InGaZnO<sub>4</sub> in a low-density amorphous state at 4.75 g/cm³, Ga atom (bonded to 5 O; 3.50 Å from the defect) at interstitial H (charge -1; as H on metal; nearest metals Zn at 1.6 Å, In at 2.1 Å, Zn at 2.1 Å, Ga at 3.0 Å and In at 3.2 Å) by HSE06 on r2SCAN geometries (remark: such values missed their lab check; a learned potential made the glass; usually not the lowest form at this charge) → quadrupole coupling C_Q of ⁷¹Ga 4.8 MHz
amorphous ternary oxide containing indium and gallium in a mole ratio of 1 to 1, Ga atom (neighbours O at 1.82, 1.86 and 1.96 Å; H at 1.61 Å; nearest metal Ga at 2.86 Å; 1.61 Å from the defect) at interstitial H (charge -1; as H on metal; nearest metals Ga at 1.6 Å, Ga at 2.0 Å, Ga at 2.8 Å, In at 3.2 Å and In at 3.2 Å) by HSE06 on r2SCAN geometries (remark: such values missed their lab check; a learned potential made the glass; usually not the lowest form at this charge) → quadrupole coupling C_Q of ⁷¹Ga 25.5 MHz, field-gradient asymmetry η 0.76
amorphous ternary oxide containing indium and gallium in a mole ratio of 1 to 5, Ga atom (neighbours O at 1.89, 1.92, 2.04 and 2.05 Å; H at 1.62 Å; nearest metal Ga at 3.09 Å; 1.62 Å from the defect) at an O vacancy holding one H (charge +1; as H on metal; the missing O was bonded to 1 In and 2 Ga; nearest metals Ga at 1.8 Å, In at 2.2 Å, Ga at 2.3 Å, Ga at 3.4 Å and Ga at 3.7 Å) by LAK on r2SCAN geometries (remark: such values missed their lab check; a learned potential made the glass) → quadrupole coupling C_Q of ⁷¹Ga 17.0 MHz, field-gradient asymmetry η 0.74
amorphous oxide with a metal composition of In:Ga:Zn = 3:2:1, Ga atom (bonded to 5 O; 3.18 Å from the defect) at interstitial H (charge +1; as a hydroxyl; nearest metals Ga at 2.4 Å, In at 2.6 Å, In at 2.9 Å, In at 2.9 Å and In at 3.1 Å) by LAK on r2SCAN geometries (remark: such values missed their lab check; a learned potential made the glass; includes a lasting rearrangement of the glass) → quadrupole coupling C_Q of ⁷¹Ga 3.3 MHz
amorphous Ga<sub>2</sub>O<sub>3</sub>, Ga atom (bonded to 4 O and 1 H; to 5 O without the defect; 1.64 Å from the defect) at an O vacancy holding one H (charge -1; as H on metal; the missing O was bonded to 3 Ga; nearest metals Ga at 1.6 Å, Ga at 1.9 Å, Ga at 2.4 Å, Ga at 3.2 Å and Ga at 3.5 Å) by DFT (r2SCAN) (remark: such values missed their lab check; a learned potential made the glass; metals trap two of the electrons, and in HSE06 such forms are almost never as stable as charge +1) → quadrupole coupling C_Q of ⁷¹Ga 16.2 MHz, field-gradient asymmetry η 0.35
amorphous In-Ga-Zn oxide (In:Ga:Zn = 4:2:3), Ga atom (bonded to 4 O; 3.58 Å from the defect) at interstitial H (charge +1; as a hydroxyl; nearest metals Zn at 2.5 Å, Zn at 2.7 Å, Zn at 2.8 Å, In at 2.9 Å and Ga at 3.6 Å) by DFT (r2SCAN) (remark: such values missed their lab check; a learned potential made the glass) → quadrupole coupling C_Q of ⁷¹Ga 16.0 MHz, field-gradient asymmetry η 0.34
amorphous oxide with a metal composition of In:Ga:Zn = 1:3:6, Ga atom (bonded to 4 O; 3.21 Å from the defect) at interstitial H (charge +1; as a hydroxyl; nearest metals Ga at 2.4 Å, Zn at 2.6 Å, Zn at 2.7 Å, Zn at 2.8 Å and Ga at 3.2 Å) by HSE06 on r2SCAN geometries (remark: such values missed their lab check; a learned potential made the glass) → quadrupole coupling C_Q of ⁷¹Ga 10.5 MHz
amorphous ternary oxide containing gallium and zinc in a mole ratio of 5 to 1, Ga atom (bonded to 4 O; to 5 O without the defect; 3.69 Å from the defect) at an O vacancy (charge +2; the missing O was bonded to 3 Ga and 1 Zn; nearest metals Ga at 1.9 Å, Zn at 2.4 Å, Ga at 2.4 Å, Ga at 2.5 Å and Ga at 3.2 Å) by LAK on r2SCAN geometries (remark: such values missed their lab check; a learned potential made the glass) → quadrupole coupling C_Q of ⁷¹Ga -15.9 MHz